HF2⁻-mediated Ga–N bond scission in the GaN model cluster Ga(OH)2(H2O)-NHGa(OH)2(H2O) in water, 3 additional explicit water molecules, 1 M etchant, pathway in which the metal first binds the incoming group by LC-ωPBE-D3(BJ)/SMD//B3LYP-D4 (remark: this method missed its lab check; the change with temperature is unreliable; the metal has fewer neighbors than in many solids, so may react far more easily than its film; the metal may hold too few waters; ωB97M-V's barriers on metals are below measured ones; forms with a further bridge, which can be much lower, were left out) → common logarithm of the transition-state theory (TST) rate per bond per second in 1 molar etchant at 80 °C 4.3
Al-N bond breaking by H3PO4(aq) in AlN modeled as an Al(OH)F(H2O)-NHAl(OH)2(H2O) cluster, 3 additional explicit water molecules, 1 M etchant, pathway in which the metal first binds the incoming group by LC-ωPBE-D3(BJ)/SMD//B3LYP-D4 (remark: this method missed its lab check; the change with temperature is unreliable; rough, as its top isn't a saddle; the metal has fewer neighbors than in many solids, so may react far more easily than its film; the metal may hold too few waters; ωB97M-V's barriers on metals are below measured ones; forms with a further bridge, which can be much lower, were left out) → common logarithm of the transition-state theory (TST) rate per bond per second in 1 molar etchant at 80 °C 2.9, common logarithm of the transition-state theory (TST) rate per bond per second in 1 molar etchant at 160 °C 4.9
Si-O bond breaking by HF(aq) in SiO2 modeled as a Si(OH)F2-OSiH3 cluster, 1 extra explicit H2O, 1 M etchant, associative mechanism by LC-ωPBE-D3(BJ)/SMD//B3LYP-D4 (remark: this method missed its lab check; the change with temperature is unreliable) → common logarithm of the transition-state theory (TST) rate per bond per second in 1 molar etchant at 80 °C 3.6
the aqueous cleavage of the Si-N bond of Si(NHSiH3)(NH2)2-NH2 (a cluster model of silicon nitride) by H3PO4 with H3O⁺, 3 further explicit waters, etchant at 1 mol/L, its parts already together, associative path by PBE0-D3(BJ)/SMD//B3LYP-D4 (remark: this method missed its lab check; the change with temperature is unreliable; ωB97M-V's Si-N barriers are far below those from measured etch rates) → log10 of the Eyring rate constant per bond (s⁻¹) at 80 °C and 1 M preassociated etchant 7.0, log10 of the Eyring rate constant per bond (s⁻¹) at 160 °C and 1 M preassociated etchant 8.3
Si–N bond scission by aqueous HF/HCl in the SiN_x model cluster Si(NHSiH3)(OH)2-NHSiH3, 3 additional explicit water molecules, 1 M preassociated etchant, associative pathway by r2SCAN-D4/SMD//B3LYP-D4 (remark: this method missed its lab check; the change with temperature is unreliable; ωB97M-V's Si-N barriers are far below those from measured etch rates) → log10 of the Eyring rate constant per bond (s⁻¹) at 80 °C and 1 M preassociated etchant 7.5
breaking of the Sn-O bond by aqueous F⁻ in tin silicate modeled as the cluster Sn(OH)3-OSi(OH)3, 3 additional explicit water molecules, 1 M etchant, pathway in which the metal first binds the incoming group by ωB97M-V/C-PCM//B3LYP-D4 (remark: this method missed its lab check; the change with temperature is unreliable; the metal has fewer neighbors than in many solids, so may react far more easily than its film; the metal may hold too few waters; ωB97M-V's barriers on metals are below measured ones; forms with a further bridge, which can be much lower, were left out) → common logarithm of the transition-state theory (TST) rate per bond per second in 1 molar etchant at 80 °C 6.6
the aqueous cleavage of the Si-O bond of SiF3-OTi(OH)3 (a cluster model of a silicate of Ti) by F⁻, 3 further explicit waters, etchant at 1 mol/L, associative path by PBE0-D3(BJ)/SMD//B3LYP-D4 (remark: this method missed its lab check; the change with temperature is unreliable; the metal has fewer neighbors than in many solids, so may react far more easily than its film; the metal may hold too few waters; forms with a further bridge, which can be much lower, were left out) → common logarithm of the transition-state theory (TST) rate per bond per second in 1 molar etchant at 80 °C 2.9